{"formula": "fcc Cu(100) with one adsorbed N atom per cell", "case": "102 Å² surface cell", "xc": "r2SCAN + Boltzmann transport", "remark": "this method missed its lab check", "diffusivity of surface scattering, 1 - p (0 if perfectly specular)": 0.605, "resistivity size-effect coefficient per surface, Δρ × t, thick-film limit [μΩ cm nm]": 6.90, "diffuse scattering cross section per defect [Å²]": 61.2, "resistivity-thickness product increment from surface defects, per unit areal density (1 nm⁻²), referenced to the clean surface [μΩ cm nm]": 6.98}
{"formula": "fcc Ir(111) with one adsorbed S atom per cell", "case": "102 Å² surface cell", "xc": "PBEsol+SOC + Boltzmann transport", "remark": "the same calculation in r2SCAN missed its lab check", "diffusivity of surface scattering, 1 - p (0 if perfectly specular)": 0.680, "resistivity size-effect coefficient per surface, Δρ × t, thick-film limit [μΩ cm nm]": 4.23, "diffuse scattering cross section per defect [Å²]": 18.9, "resistivity-thickness product increment from surface defects, per unit areal density (1 nm⁻²), referenced to the clean surface [μΩ cm nm]": 1.18}
{"formula": "atomically rough fcc Rh(111) (Rh adatoms on random lattice sites, θ = 0.75 ML)", "case": "2-sample average, 100 Å² lateral cell", "xc": "PBEsol + Boltzmann transport", "remark": "the same calculation in r2SCAN missed its lab check", "diffusivity of surface scattering, 1 - p (0 if perfectly specular)": 0.871, "resistivity size-effect coefficient per surface, Δρ × t, thick-film limit [μΩ cm nm]": 4.55}